Calculated properties

r²SCAN gives La₂Zn₄Ga₃Sn (space group P4̄m2) a states at the Fermi level per eV per atom of its element (Sn 5p) of 0.29.